Crystal, Space group, Case, Theory, Remark, Density of states within about 0.4 eV of the Fermi energy [states/eV per atom]
nickel disilicide, Fm-3m, "W-on-Ni substitution (W_Ni), 1-in-16 replacement", LDA, doubtful, 0.319